Computed values

formula  space group  system  functional  remark  result  experiment
kyanite (Al2SiO5)  P-1  -  BLYP  doubtful: it includes the strain energy of another functional's geometry  heat of formation -3.01 eV per atom  formation enthalpy = -2591.7 kJ/mol (kyanite, 298.15 K)
CsAgCdTe2  I-4m2  (100) surface, 4.6 Å film  DFT-r2SCAN  -  valence band maximum below the vacuum level 4.55 eV  -